Simulation summary

mBJ predicts that a substitutional Li impurity at the Na site (Li_Na) in NaMo3Se3 (space group P6_3/m, #176) (1 out of 4) has a calculated gap between the highest occupied and lowest unoccupied levels of 0.000 eV.
rev-vdW-DF2 gives a substitutional Sb impurity at the Sn site (Sb_Sn) in ordered Sn0.125Ge0.875 (space group Pmm2, #25) (1 out of 4) a calculated gap between the highest occupied and lowest unoccupied levels of 0.000 eV.
PBEsol predicts that a substitutional Cd impurity at the Cu site (Cd_Cu) (6-fold site) in Ca3Cu8 (space group Im-3m, #229) (6.25% Cd doping) has a calculated gap between the highest occupied and lowest unoccupied levels of 0.000 eV.
PBEsol+U predicts that BaFeF4 (space group Cmc2_1, #36) has a calculated gap between the highest occupied and lowest unoccupied levels of 2.346 eV.